Calculated properties

Task: estimate the hybrid DFT (HSE06) result for Ti2Mo2C3 (R-3m, rhombohedral).
Answer: density of electronic states g(E) within roughly 0.4 eV on either side of the Fermi level 0.243 states/eV per atom

Q: What does DFT (r2SCAN) give for Fe3Te4 (R-3, rhombohedral)?
A: The density of electronic states g(E) within roughly 0.4 eV on either side of the Fermi level is 0.572 states/eV per atom, the degree of spin polarisation around EF is 7.61 % and the largest on-site spin moment is 2.709 μ_B.

Task: estimate the DFT (r2SCAN) result for Y4CuZn2Ga (R-3m, rhombohedral).
Answer: density of electronic states g(E) within roughly 0.4 eV on either side of the Fermi level 0.734 states/eV per atom

Task: estimate the DFT (r2SCAN) result for silicon-site indium (In_Si) (next to 8 Nb and 2 Si) in TaNb4Si3 (C2/c, monoclinic) (substitution level 1/12).
Answer: density of electronic states g(E) within roughly 0.4 eV on either side of the Fermi level 0.536 states/eV per atom

Q: What does DFT (r2SCAN) give for a neutral aluminum vacancy defect (Vac_Al) (8-fold site) in Y2Pt4NiAl3 (P-4m2, tetragonal) (calculated in a cell of 30 atoms)?
A: The density of electronic states g(E) within roughly 0.4 eV on either side of the Fermi level is 0.526 states/eV per atom.

Q: What does optPBE-vdW give for a neutral gold vacancy defect (Vac_Au) (5-fold site) in Ba2Au3InGa4 (P-4m2, tetragonal) (calculated in a cell of 30 atoms)?
A: The density of electronic states g(E) within roughly 0.4 eV on either side of the Fermi level is 0.526 states/eV per atom.

Q: What does DFT (PBEsol) give for TiAu9 (C2/m, monoclinic)?
A: The density of electronic states g(E) within roughly 0.4 eV on either side of the Fermi level is 0.456 states/eV per atom.

Q: What does r2SCAN+SOC give for La3TlC (Pm-3m, cubic)?
A: The density of electronic states g(E) within roughly 0.4 eV on either side of the Fermi level is 0.642 states/eV per atom.

Q: What does TM give for La8Pt4Pd12Al15Ni (I-4m2, tetragonal)?
A: The density of electronic states g(E) within roughly 0.4 eV on either side of the Fermi level is 0.731 states/eV per atom.

Task: estimate the hybrid DFT (HSE06) result for a neutral niobium vacancy defect (Vac_Nb) (next to 2 Ge, 2 Nb, 6 Si and 2 Ti) in Ti4Nb4Si5Ge3 (Pm, monoclinic) (calculated in a cell of 32 atoms).
Answer: density of electronic states g(E) within roughly 0.4 eV on either side of the Fermi level 0.428 states/eV per atom

Q: What does HSEsol give for W5GeSi9 (I4mm, tetragonal)?
A: The density of electronic states g(E) within roughly 0.4 eV on either side of the Fermi level is 0.070 states/eV per atom.

Q: What does DFT (PBEsol) give for nitrogen-site oxygen (O_N) (site 6 of 6) in Ti6HfCN6 (R3m, rhombohedral) (4.17% O substitution)?
A: The density of electronic states g(E) within roughly 0.4 eV on either side of the Fermi level is 0.376 states/eV per atom.